Calculated properties

According to r2SCAN-D4//ωB97X-D3(BJ), SiHCl<sub>2</sub>⁺ formation from gas-phase SiHCl<sub>3</sub> (e⁻ + SiHCl<sub>3</sub> → SiHCl<sub>2</sub>⁺ + Cl + 2e⁻) (remark: not checked against measurements) has a thermochemical threshold energy at 0 K of 12.53 eV.
According to CCSD(T)//ωB97X-D3(BJ), the loss of O⁻ from NCO on gas-phase electron attachment to leave neutral CN (parent molecule: the neutral radical of the isocyanato ligand) (remark: not checked against measurements) has a thermochemical threshold energy at 0 K of 4.30 eV.
At the r2SCAN-D4//ωB97X-D3(BJ) level, the gas-phase electron-impact dissociative ionization MnBr(CO) + e⁻ → Br⁺ + Mn(CO) + 2e⁻ (remark: not checked against measurements; a ligand is only loosely held, with no true bond) shows a thermochemical threshold energy at 0 K of 16.29 eV.
According to PBE0-D3(BJ)//ωB97X-D3(BJ), the gas-phase dissociative ionization e⁻ + MoO2(NMe2)2 → MoO2(NMe2) + NMe2⁺ + 2 e⁻ (remark: not checked against measurements; a ground state's spin is unsure; the ion is taken intact, though it has a lower isomer) has a thermochemical threshold energy at 0 K of 11.97 eV.
At the r2SCAN-D4//ωB97X-D3(BJ) level, the gas-phase dissociative electron attachment e⁻ + Ni(CO)2(N2) → Ni(CO)(N2)⁻ + CO (remark: not checked against measurements; the double hybrid and the other functionals disagree) shows a thermochemical threshold energy at 0 K of 0.93 eV.
According to ωB97M-V//ωB97X-D3(BJ), the gas-phase dissociative ionization e⁻ + V(O)Me3 → V(O)Me2⁺ + CH3 + 2 e⁻ (remark: not checked against measurements) has a thermochemical threshold energy at 0 K of 10.49 eV.
At the r2SCAN-D4//ωB97X-D3(BJ) level, C<sub>2</sub>H<sub>5</sub>⁺ formation from gas-phase C<sub>2</sub>H<sub>6</sub> (e⁻ + C<sub>2</sub>H<sub>6</sub> → C<sub>2</sub>H<sub>5</sub>⁺ + H + 2e⁻) (parent molecule: ethane) shows a thermochemical threshold energy at 0 K of 12.33 eV.
According to B2GP-PLYP-D3(BJ)//ωB97X-D3(BJ), the gas-phase electron-impact dissociative ionization SiH<sub>2</sub>Br<sub>2</sub> + e⁻ → H⁺ + SiHBr<sub>2</sub> + 2e⁻ (remark: not checked against measurements) has a thermochemical threshold energy at 0 K of 17.28 eV.
At the ωB97M-V//ωB97X-D3(BJ) level, the gas-phase dissociative ionization e⁻ + TaH2Cl3 → TaH2Cl2 + Cl⁺ + 2 e⁻ (remark: not checked against measurements) shows a thermochemical threshold energy at 0 K of 17.06 eV.
According to PBE0-D3(BJ)//ωB97X-D3(BJ), the gas-phase dissociative ionization e⁻ + AlMe2(NMe3) → AlMe(NMe3) + CH3⁺ + 2 e⁻ (remark: not checked against measurements) has a thermochemical threshold energy at 0 K of 12.38 eV.
At the PBE0-D3(BJ)//ωB97X-D3(BJ) level, the gas-phase dissociative electron attachment e⁻ + Ru(allyl)Br → Ru(allyl) + Br⁻ (remark: not checked against measurements) shows a thermochemical threshold energy at 0 K of 0.43 eV.
At the CCSD(T)//ωB97X-D3(BJ) level, the gas-phase DEA reaction AsOCl + e⁻ → AsCl⁻ + O (remark: not checked against measurements) shows a thermochemical threshold energy at 0 K of 3.95 eV.
At the CCSD(T)//ωB97X-D3(BJ) level, the gas-phase dissociative electron attachment e⁻ + TaF → Ta + F⁻ (remark: not checked against measurements; includes a large, rough spin-orbit shift; spin-contaminated; an atom's spin-orbit lowering may be too small) shows a thermochemical threshold energy at 0 K of 2.66 eV.
At the r2SCAN-D4//ωB97X-D3(BJ) level, the gas-phase dissociative ionization e⁻ + GaMeCl → GaMe + Cl⁺ + 2 e⁻ (remark: not checked against measurements) shows a thermochemical threshold energy at 0 K of 16.20 eV.
According to ωB97M-V//ωB97X-D3(BJ), WO⁺ formation from gas-phase WOF (e⁻ + WOF → WO⁺ + F + 2e⁻) (remark: not checked against measurements) has a thermochemical threshold energy at 0 K of 13.84 eV.
According to CCSD(T)//ωB97X-D3(BJ), the gas-phase dissociative electron attachment e⁻ + AlH2(tBu) → AlH2⁻ + tBu (remark: not checked against measurements) has a thermochemical threshold energy at 0 K of 1.83 eV.